cubic V-W-Mo compound V2WMo in Fm-3m / r2SCAN / density of states at the Fermi level 0.72 per eV per atom
monoclinic sodium zirconium selenide (Na2ZrSe3) in C2/m / GW (G0W0@r2SCAN) / calculated band-gap energy 2.6 eV
tetragonal potassium manganese iridium phosphide (KMnIrP2) in I-4m2 / r2SCAN / Fermi-level DOS including spin-orbit effects 0.28 per eV per atom / cohesive energy per atom with spin-orbit coupling (SOC) 4.11 eV/atom
monoclinic titanium nickel silicide (Ti3NiSi3) in C2/m / r2SCAN / mean Bader charge on titanium atoms 1.32 e / mean Bader charge on nickel atoms -1.04 e / mean Bader charge on silicon atoms -0.97 e
tetragonal rubidium sodium cadmium fluoride (RbNa2Cd2F7) in I4/mmm / r2SCAN / ΔEf -2.7 eV/atom
cubic PtPS in P2_13 / r2SCAN / σ_abs/V for a small spherical nanoparticle in water at λ = 400–700 nm 9.8 μm²/μm³ / σ_abs/V for a small spherical nanoparticle in water at λ = 700–1350 nm 13 μm²/μm³
tetragonal barium terbium palladium oxide (BaTb2PdO5) in P4/mbm / r2SCAN shifted to the HSE06 gap (remark: 4f levels left out) / threshold energy for direct absorption of 1 per micrometer 4.12 eV / calculated blueshift of the absorption onset from the bandgap 0.19 eV / threshold energy for direct absorption of 10 per micrometer 4.28 eV / direct absorption coefficient at 589 nm 0.00 per μm / ideal PCE at 0.5 μm absorber thickness (direct transitions only) 0.0 %
triclinic C17H13AgClN3S in P-1 / r2SCAN+rVV10 / H 1s orbital occupancy per atom 0.7 / normalized first moment of the occupied H 1s projected density of states about the VBM -6.15 eV / S 3p orbital occupancy per atom 3.8 / normalized first moment of the occupied S 3p projected density of states about the VBM -4.07 eV / Cl 3p orbital occupancy per atom 5.7 / normalized first moment of the occupied Cl 3p projected density of states about the VBM -1.99 eV
tetragonal magnesium platinum antimonide (Mg2Pt9Sb) in P4/mmm / r2SCAN / plasma energy ħω_p 3.81 eV / Fermi-surface rms average of vF 3.71 ×10⁵ m/s / ρ0λ product 13.8 ×10⁻¹⁶ Ω m² / ωp,min 2.85 eV / largest intraband plasma frequency 4.21 eV / ρλ product along the best axis 11.4 ×10⁻¹⁶ Ω m²
Sr6Ga5 in Immm / r2SCAN / stiffness matrix element C44 13.8 GPa / stiffness matrix element C66 21.9 GPa
Chevrel-phase BaMo6Se8 / r2SCAN / lightness in the CIE L*a*b* color space 69 / CIELAB a* -4 / b* value -1 / metric chroma C*ab 5
monoclinic PtGeS3 in C2/m / r2SCAN+rVV10 / E above hull 52 meV/atom / cohesive energy of the solid 4.32 eV/atom / density 5.60 g/cm³ / spin-orbit-corrected formation energy per atom -0.429 eV/atom